Computed values

PBEsol predicts that the band of the C-C stretch of CH bonded to two C and Hf (mixed with the bend of CH bonded to two C and Hf; C-C stretch of CH3 bonded to C; the 3rd highest in wavenumber of 3 such; 2 modes per cell) at the reacting site after the step O-H* + Hf(MeCp)2Me(OMe) → O-Hf(MeCp)2(OMe)* + CH4 on α-cristobalite SiO2(101) surface with 4.9 single silanol groups per nm² (lateral cell size 1.6 nm²) (remark: not checked against measurements; the product may have lower forms) has an infrared intensity (per cell, field normal to the surface) of 0.0 km/mol.
LAK on r2SCAN geometries gives Ge-site-doped SiGe (F-43m) with 2.2×10²⁰ Ga atoms per cm³ (0.926% of that sublattice) (neutral dopants arranged periodically in an ordered alloy, fixed undoped r2SCAN cell, without spin-orbit interaction) (remark: not checked against measurements) a Fermi level below the valence band edge (undoped host with as many holes in rigid bands) of 0.134 eV and a density of states at the Fermi level (undoped host with as many holes in rigid bands) of 2.5e+21 per eV per cm³.
LDA on r2SCAN+rVV10 geometries predicts that a Pbcn HfO2 (100) slab in vacuum (2 cation layers) (Miller indices referred to a 4.9 × 5.7 × 5.2 Å cell, clean surface) (remark: not checked against measurements) has an energy of the crystal that it was cut from relative to the bulk monoclinic (P21/c) phase of 184.9 meV per cation.
RPBE//rev-vdW-DF2 predicts that Mo(CH2CHCHCH2)(CH2CHCCH2)(ads) on Mo(110) (remark: the same calculation in rev-vdW-DF2 missed its lab check) has a formation energy (against Mo(s), CH4(g) and H2(g)) of 8.67 eV.
binary-encounter-Bethe (BEB) theory on Hartree-Fock orbitals with an ωB97M-V threshold gives gaseous Ru(CO)4(PMe3) (name: tetracarbonyl(trimethylphosphine)ruthenium) (remark: not checked against measurements; Hartree-Fock's electronic state may differ from DFT's) a total electron-impact ionization cross section at 50 eV of 24.3 Å², a total electron-impact ionization cross section at 70 eV of 26.5 Å², a total electron-impact ionization cross section at 100 eV of 26.5 Å², a total electron-impact ionization cross section at 200 eV of 22.0 Å², a total electron-impact ionization cross section at 500 eV of 13.3 Å² and a total electron-impact ionization cross section at 1000 eV of 8.20 Å².
optB88-vdW//rev-vdW-DF2 gives CHCCCHCHC(ads) → CCHCHCCC(ads) + H(ads) on IrAl(110) with mixed Al/Ir termination (remark: the same calculation in rev-vdW-DF2 missed its lab check) an activation barrier from the adsorbed reactant of 0.90 eV.
harmonic transition-state theory on rev-vdW-DF2 predicts that the reaction CHCC* → CH* + C2* on Si-terminated CoSi2(111) precovered with 8.1 O per nm² (1.12 nm² cell) (remark: this method missed its lab check on clean surfaces' barriers; the surface itself rearranges; the layer rearranges into a lower form than its reference; an adsorbed state may be short-lived; the layer has a lower arrangement that the search missed; the barrier may be too high, as the path starts above the reactants' lowest state; counts from the reactant's rearranged layer; the top may be too high, as its layer is in a higher form than the reactant's; the search may have missed a lower arrangement of the layer; may include a further rebuilding of the surface) has a log10 of the forward rate constant in s⁻¹ (200 °C) of -7.7, a log10 of the forward rate constant in s⁻¹ (300 °C) of -4.1, a log10 of the forward rate constant in s⁻¹ (400 °C) of -1.6 and a log10 of the backward rate constant in s⁻¹ (300 °C, per site at unit coverages) of 7.7.
r2SCAN-D4//rev-vdW-DF2 gives the sublimation 1/2 Al2(C2H7N2)2(Me)4(s) → AlC4H13N2(g) (C2H7N2 has SMILES CN(C)[NH-]) (molecular solid of P-1 symmetry, primitive cell containing 1 formula unit, packing assumed from the corresponding gallium compound) (remark: the same calculation in rev-vdW-DF2 missed its lab check on differences between like compounds) a static sublimation energy (no vibrations) of 158.0 kJ/mol and a sublimation enthalpy at 298 K of 150.5 kJ/mol.
r²SCAN gives silicon nitride (P63/m) (β-Si3N4 structure, uniaxial strain perpendicular to (11-20), in-plane lattice parameters fixed) a distance between the Si-N neighbours that the load stretches most (at 24% tensile strain) of 2.352 Å.
r2SCAN+rVV10 predicts that polar orthorhombic ZrO2 (space group Pca2_1) with 6.25% of the cations replaced by Ga and 6.25% by Ta (zero stress, single Zr28Ga2Ta2O64 SQS, lowest-energy unconstrained switching path found, 32 f.u. reversed) has a volume per cation site (at the transition state) of 33.94 Å³ and a calculated band gap (at the transition state) of 4.38 eV.
LC-ωPBE-D3(BJ)/SMD//B3LYP-D4 gives Si–O bond scission by water in the aqueous phase for silicon oxynitride modeled as the Si(NHSiH3)2(OH)-OSiH3 cluster (neat H₂O, associative path, 3 added explicit H₂O) (remark: this method missed its lab check; the change with temperature is unreliable) a log10 of the Eyring rate per bond in s⁻¹ (80 °C, in pure water) of -1.4 and a log10 of the Eyring rate per bond in s⁻¹ (160 °C, in pure water) of -0.8.
PBEsol predicts that Pca2₁ ZrO2 with 6.25% Nd on cation sites, compensated by vacancies on 1.56% of O sites ((111) film, biaxial strain ε = 0%, one quasi-random cation arrangement in a Zr30Nd2O63 cell) (remark: not checked against measurements) has a mean static permittivity (at fixed strain) of 27.2, a static permittivity normal to the film (at fixed strain) of 27.2, a mean optical permittivity of 5.45, a static permittivity along the long axis a (at fixed strain) of 22.9, a static permittivity along b (at fixed strain) of 29.1 and a static permittivity along the polar axis c (at fixed strain) of 29.7.
PBEsol gives Al on In's site in wurtzite InN (P63mc) (neutral) (remark: the host's gap nearly or wholly closes in this functional) an on-site force constant of Al (softest direction) of 15.9 eV/Å², an on-site force constant of Al (intermediate direction) of 16.0 eV/Å² and an on-site force constant of Al (stiffest direction) of 16.0 eV/Å².
HSE06 gives germanium replacing lanthanum in A-type lanthanum oxide a distance from the Ge atom to its nearest neighbour, O (charge +1) of 1.76 Å, a displacement of the Ge atom from the lattice site (charge +1) of 0.77 Å, a distance from the Ge atom to its nearest neighbour, O (charge -1) of 1.97 Å and a displacement of the Ge atom from the lattice site (charge -1) of 0.09 Å.
r2SCAN ΔSCF on r2SCAN+rVV10 geometries gives a surface O atom (bonded to Ga and In, and to Ga of the adsorbate; 0.3 Å below the adsorbate-free surface's top heavy atom) beside intact adsorbed GaCl3 on clean a-InGaZnO4 slab (adsorbed at an areal density of 0.86/nm²) (remark: its lab check passed, but had no case like this; one small patch, and a learned potential made the glass; partly dissociated, with a bond stretched by over 18%) a core-level O 1s binding energy (from the vacuum level of the adsorbate-free surface, calibrated to one measured line) of 536.37 eV, a core-level O 1s binding-energy shift (relative to the substrate's own line) of 0.34 eV, an initial-state part of the O 1s shift (relative to the substrate's own line) of 0.07 eV and a final-state (screening) part of the O 1s shift (relative to the substrate's own line) of 0.27 eV.
r2SCAN+rVV10 gives the band of the torsion of CH3 bonded to N (mixed with the torsion of CH3 bonded to C; one mode per cell) at the reacting site after the step N-H* + Hf(NEtMe)4 → N-Hf(NEtMe)3* + HNEtMe on (10-10) surface of AlN with one NH2 group bonded to each outermost aluminum and one hydrogen atom to each outermost nitrogen (lateral cell size 0.9 nm²) (remark: noisy force constants; the product may have lower forms; less sure, as it couples to atoms that were held) a share of the named motion in the band of 44 %.